{"formula": "near-surface diffusion of atomic H into the Rh(100) slab", "case": "H adlayer of 10.4 atoms nm⁻² (6 per cell), least tightly bound atom moving from its most stable site up to 2.15 Å deep into the most stable site between 2.15 and 4.3 Å deep, others staying on the surface, no tunneling", "xc": "RPBE + harmonic transition-state theory on rescaled rev-vdW-DF2 geometries and vibrations", "remark": "not checked against measurements; the saddle leads to a state with another adatom moved", "log10 of the rate constant in s⁻¹ (200 °C)": 8.4, "log10 of the rate constant in s⁻¹ (300 °C)": 9.1, "log10 of the rate constant in s⁻¹ (400 °C)": 9.7}
{"formula": "O migration toward the Si/Ti-terminated (210) face of TiSi from just beneath it", "case": "axes b < c < a, 1.0 O atoms/nm², from its most stable site 2.15 to 4.3 Å deep to that up to 2.15 Å deep", "xc": "r2SCAN+rVV10 + harmonic transition-state theory on rescaled rev-vdW-DF2 geometries and vibrations", "remark": "not checked against measurements", "log10 of the rate constant in s⁻¹ (200 °C)": 9.4, "log10 of the rate constant in s⁻¹ (300 °C)": 10.0, "log10 of the rate constant in s⁻¹ (400 °C)": 10.4}
{"formula": "B migration toward the Si/Ti-terminated (0001) face of Ti5Si3 from just beneath it", "case": "2.1 B/nm², most stable site at 2.15–4.3 Å depth → most stable site at depth ≤ 2.15 Å", "xc": "r2SCAN+rVV10 + harmonic transition-state theory on rescaled rev-vdW-DF2 geometries and vibrations", "remark": "not checked against measurements; the slab may have a lower magnetic state", "log10 of the rate constant in s⁻¹ (200 °C)": -22.0, "log10 of the rate constant in s⁻¹ (300 °C)": -15.9, "log10 of the rate constant in s⁻¹ (400 °C)": -11.5}
{"formula": "inward diffusion of F on Mo/Si-terminated MoSi2 (110) (tetragonal)", "case": "1.9 F atoms/nm², from the most stable surface site to the most stable site 2.15–4.3 Å below the surface", "xc": "RPBE + harmonic transition-state theory on rescaled rev-vdW-DF2 geometries and vibrations", "remark": "not checked against measurements; rough, as the saddle is mainly a motion of other atoms; the saddle leads to a state with a displaced host atom", "log10 of the rate constant in s⁻¹ (200 °C)": -50.1, "log10 of the rate constant in s⁻¹ (300 °C)": -39.3, "log10 of the rate constant in s⁻¹ (400 °C)": -31.8}
{"formula": "amorphous SrTiO3", "case": "reaction Ti-O + NH3 → Ti-NH2 + H-O of one molecule with one Ti-O bond, at one 1.83 Å bond picked as typical, with the attacked Ti bonded to 5 O, and the leaving O to 2 Ti and 2 Sr at angles of 90°, 94° and 129° to the bond", "xc": "transition-state theory on r2SCAN+rVV10", "remark": "not checked against measurements; a learned potential made the glass; other bonds change too; may be several orders of magnitude too high; the search is unsure in glasses with a metal; includes the molecule's move from another atom, where it may react more easily; the attacked bond doesn't fully break; no tunnelling or back reaction", "log10 of the rate constant in s⁻¹ (once the molecule is beside the bond, 25 °C)": -3.3}
{"formula": "outward diffusion of F at the Ti(0001) surface", "case": "1.9 F atoms/nm², from its most stable site up to 2.15 Å deep to that on the surface", "xc": "BEEF-vdW + harmonic transition-state theory on rescaled rev-vdW-DF2 geometries and vibrations", "remark": "not checked against measurements; magnetic, but relaxed without spin", "log10 of the rate constant in s⁻¹ (200 °C)": 11.5, "log10 of the rate constant in s⁻¹ (300 °C)": 11.8, "log10 of the rate constant in s⁻¹ (400 °C)": 12.0}
{"formula": "outward C diffusion at the (0001) facet of ferromagnetic Co", "case": "from the preferred subsurface site in the top 2.15 Å to the preferred adsorption site, at 2.1 C atoms per nm²", "xc": "rev-vdW-DF2 + harmonic transition-state theory", "remark": "this method missed its lab check", "log10 of the rate constant in s⁻¹ (200 °C)": 1.4, "log10 of the rate constant in s⁻¹ (300 °C)": 3.5, "log10 of the rate constant in s⁻¹ (400 °C)": 4.9}
{"formula": "boron outdiffusion at the tungsten (100) surface", "case": "1.2 B/nm², most stable site at 2.15–4.3 Å depth → most stable site at depth ≤ 2.15 Å", "xc": "rev-vdW-DF2 + harmonic transition-state theory", "remark": "not checked against measurements; a lower route may have been missed", "log10 of the rate constant in s⁻¹ (200 °C)": -5.8, "log10 of the rate constant in s⁻¹ (300 °C)": -2.5, "log10 of the rate constant in s⁻¹ (400 °C)": -0.1}
{"formula": "near-surface O diffusion into the Al-terminated NiAl(100) slab", "case": "1.5 O/nm², most stable site at depth ≤ 2.15 Å → most stable site at 2.15–4.3 Å depth", "xc": "r2SCAN+rVV10 + harmonic transition-state theory on rescaled rev-vdW-DF2 geometries and vibrations", "remark": "not checked against measurements", "log10 of the rate constant in s⁻¹ (200 °C)": 7.2, "log10 of the rate constant in s⁻¹ (300 °C)": 8.2, "log10 of the rate constant in s⁻¹ (400 °C)": 8.9}
{"formula": "near-surface diffusion of O deeper into Al/Ru-terminated RuAl(110)", "case": "O areal density 1.3 nm⁻², initial state: most stable surface site, final state: most stable subsurface site no deeper than 2.15 Å", "xc": "r2SCAN+rVV10 + harmonic transition-state theory on rescaled rev-vdW-DF2 geometries and vibrations", "remark": "not checked against measurements; the slab may have a lower magnetic state", "log10 of the rate constant in s⁻¹ (200 °C)": -10.6, "log10 of the rate constant in s⁻¹ (300 °C)": -6.5, "log10 of the rate constant in s⁻¹ (400 °C)": -3.6}
{"formula": "inward diffusion of N at the Si/Ti-terminated C54-TiSi2(131) surface", "case": "axes a < b < c, the most weakly bound atom of an adsorbed layer of 9.5 N atoms/nm² (7 per cell), with the others left on the surface, from its most stable site up to 2.15 Å deep to that 2.15 to 4.3 Å deep", "xc": "BEEF-vdW + harmonic transition-state theory on rescaled rev-vdW-DF2 geometries and vibrations", "remark": "not checked against measurements; the layer reconstructs the surface, and other reconstructions may be lower", "log10 of the rate constant in s⁻¹ (200 °C)": -8.9, "log10 of the rate constant in s⁻¹ (300 °C)": -5.1, "log10 of the rate constant in s⁻¹ (400 °C)": -2.4}
{"formula": "outward diffusion of N at the stepped Ir(211) surface", "case": "the most weakly bound atom of an adsorbed layer of 9.6 N atoms/nm² (7 per cell), with the others left on the surface, from its most stable site up to 2.15 Å deep to that on the surface", "xc": "rev-vdW-DF2 + harmonic transition-state theory", "remark": "not checked against measurements", "log10 of the rate constant in s⁻¹ (200 °C)": 8.7, "log10 of the rate constant in s⁻¹ (300 °C)": 9.5, "log10 of the rate constant in s⁻¹ (400 °C)": 10.1}
{"formula": "diffusion of N toward the bulk at the stepped Ru(10-15) surface", "case": "weakest-bound of 10 N adatoms per supercell (9.9 atoms/nm²), from its preferred subsurface site in the top 2.15 Å to its preferred site 2.15 to 4.3 Å below the surface, others still adsorbed", "xc": "BEEF-vdW + harmonic transition-state theory on rescaled rev-vdW-DF2 geometries and vibrations", "remark": "not checked against measurements", "log10 of the rate constant in s⁻¹ (200 °C)": -6.9, "log10 of the rate constant in s⁻¹ (300 °C)": -3.4, "log10 of the rate constant in s⁻¹ (400 °C)": -1.0}
{"formula": "amorphous-phase Si2N2O", "case": "reaction Si-N + HCl → Si-Cl + H-N of one molecule with one Si-N bond, one typical 1.76 Å Si–N bond, bonded neighbours: 1 O and 3 N for the target Si, 3 Si for the outgoing N, whose back-bonds lie at 134° and 139° to the bond", "xc": "transition-state theory on r2SCAN+rVV10", "remark": "not checked against measurements; a learned potential made the glass; may be several orders of magnitude too high; no tunnelling or back reaction", "log10 of the rate constant in s⁻¹ (once the molecule is beside the bond, 25 °C)": 3.9, "log10 of the rate per bond in s⁻¹ (in equilibrium with the gas at 1 bar, 25 °C)": -44.1}
{"formula": "amorphous-phase La2Si2O7", "case": "reaction Si-O + NH3 → Si-NH2 + H-O of one molecule with one Si-O bond, for cleavage of one typical Si–O bond of length 1.61 Å, Si center bound to 4 O, departing O bound to 1 Si and 2 La, angles at O of 95° and 139° to the bond", "xc": "transition-state theory on r2SCAN+rVV10", "remark": "not checked against measurements; a learned potential made the glass; other bonds change too; may be several orders of magnitude too high; the search is unsure in glasses with a metal; includes the molecule's move from another atom, where it may react more easily; the attacked bond doesn't fully break; no tunnelling or back reaction", "log10 of the rate constant in s⁻¹ (once the molecule is beside the bond, 25 °C)": -20.5}
{"formula": "diffusion of subsurface H toward the Si-terminated TaSi2(10-12) surface", "case": "H adlayer of 9.8 atoms nm⁻² (10 per cell), least tightly bound atom moving from its most stable site in the top 2.15 Å back to the most stable site on the surface, others staying on the surface, no tunneling", "xc": "BEEF-vdW + harmonic transition-state theory on rescaled rev-vdW-DF2 geometries and vibrations", "remark": "not checked against measurements; metastable, as a structure with another adatom moved lies lower", "log10 of the rate constant in s⁻¹ (200 °C)": 11.1, "log10 of the rate constant in s⁻¹ (300 °C)": 11.4, "log10 of the rate constant in s⁻¹ (400 °C)": 11.7}
{"formula": "amorphous-phase TiSi2O6", "case": "reaction Ti-O + NH3 → Ti-NH2 + H-O of one molecule with one Ti-O bond, for one 1.82 Å Ti–O bond chosen for its low-energy transition state, attacked Ti coordinated by 4 O, leaving O by 2 Ti, Ti–O–Ti angle 131°", "xc": "transition-state theory on r2SCAN+rVV10", "remark": "not checked against measurements; a learned potential made the glass; other bonds change too; the search is unsure in glasses with a metal; a higher saddle may lie on the way; no tunnelling or back reaction", "log10 of the rate constant in s⁻¹ (once the molecule is beside the bond, 400 °C)": 6.7, "log10 of the rate per bond in s⁻¹ (in equilibrium with the gas at 1 bar, 400 °C)": 5.1, "log10 of the rate constant in s⁻¹ (once the molecule is beside the bond, 900 °C)": 9.5, "log10 of the rate per bond in s⁻¹ (in equilibrium with the gas at 1 bar, 900 °C)": 5.3}
{"formula": "F out-diffusion at the Ni-terminated (100) face of δ-Ni2Si", "case": "lattice parameters ordered b < a < c, 1.9 atoms nm⁻² F, F moving from its lowest-energy site at 0–2.15 Å depth up to its lowest-energy site on the surface", "xc": "BEEF-vdW + harmonic transition-state theory on rescaled rev-vdW-DF2 geometries and vibrations", "remark": "not checked against measurements; rough, as the saddle is mainly a motion of other atoms; the saddle leads to a state with a displaced host atom", "log10 of the rate constant in s⁻¹ (200 °C)": 9.5, "log10 of the rate constant in s⁻¹ (300 °C)": 10.1, "log10 of the rate constant in s⁻¹ (400 °C)": 10.5}
{"formula": "outward diffusion of B at the Si-terminated PtSi(011) surface", "case": "axes b < a < c, 1.3 B atoms/nm², from its most stable site 2.37 to 4.73 Å deep to that up to 2.37 Å deep", "xc": "rev-vdW-DF2 + harmonic transition-state theory", "remark": "not checked against measurements; a host atom moved far off its site", "log10 of the rate constant in s⁻¹ (200 °C)": 2.5, "log10 of the rate constant in s⁻¹ (300 °C)": 4.3, "log10 of the rate constant in s⁻¹ (400 °C)": 5.6}
{"formula": "near-surface S diffusion into the Si-terminated CoSi2(111) slab", "case": "S areal density 2.0 nm⁻², initial state: most stable surface site, final state: most stable subsurface site no deeper than 2.58 Å", "xc": "BEEF-vdW + harmonic transition-state theory on rescaled rev-vdW-DF2 geometries and vibrations", "remark": "not checked against measurements; the thin clean slab is slightly more stable with its upper planes slid; a lower route may have been missed; the saddle leads to a state with a displaced host atom", "log10 of the rate constant in s⁻¹ (200 °C)": -35.3, "log10 of the rate constant in s⁻¹ (300 °C)": -27.0, "log10 of the rate constant in s⁻¹ (400 °C)": -21.2}
{"formula": "organosilicate glass (SiCOH) with 25% of the bridging O atoms replaced by CH2 (Si32C16O48H32 supercell)", "case": "reaction Si-O + CH3OH → Si-OCH3 + H-O of one molecule with one Si-O bond, for one 1.63 Å Si–O bond chosen for its low-energy transition state, attacked Si coordinated by 4 O, leaving O by 2 Si, Si–O–Si angle 134°", "xc": "transition-state theory on r2SCAN+rVV10", "remark": "not checked against measurements; the glass is a bond-switching model; may be several orders of magnitude too high; no tunnelling or back reaction", "log10 of the rate constant in s⁻¹ (once the molecule is beside the bond, 25 °C)": -10.0, "log10 of the rate per bond in s⁻¹ (in equilibrium with the gas at 1 bar, 25 °C)": -10.1}
{"formula": "gas-phase reaction Al(CH3)Cl2 → AlCl + CH3Cl", "xc": "transition-state theory on CCSD(T)//PBE0-D3(BJ) with Lindemann falloff", "remark": "the same calculation in ωB97M-V missed its lab check on main-group rates", "log10 of the rate constant in s⁻¹ (300 °C, in 100 Pa of N2)": -26.2}
{"formula": "inward diffusion of S at the Pd(111) surface", "case": "1.7 S atoms/nm², from its most stable site on the surface to that up to 2.15 Å deep", "xc": "rev-vdW-DF2 + harmonic transition-state theory", "remark": "not checked against measurements", "log10 of the rate constant in s⁻¹ (200 °C)": -5.3, "log10 of the rate constant in s⁻¹ (300 °C)": -2.2, "log10 of the rate constant in s⁻¹ (400 °C)": 0.0}
{"formula": "amorphous Si30B8O72 (borosilicate glass, 4 B : 15 Si)", "case": "reaction Si-O + HCl → Si-Cl + H-O of one molecule with one Si-O bond, at one 1.63 Å bond selected for low product energy, attacked Si coordinated by 4 O, leaving O by 1 B and 1 Si, Si–O–B angle 137°", "xc": "transition-state theory on r2SCAN+rVV10", "remark": "not checked against measurements; the glass is a bond-switching model; may be several orders of magnitude too high; rough, as the saddle's unstable mode wasn't resolved; no tunnelling or back reaction", "log10 of the rate constant in s⁻¹ (once the molecule is beside the bond, 25 °C)": 4.6, "log10 of the rate per bond in s⁻¹ (in equilibrium with the gas at 1 bar, 25 °C)": -14.0}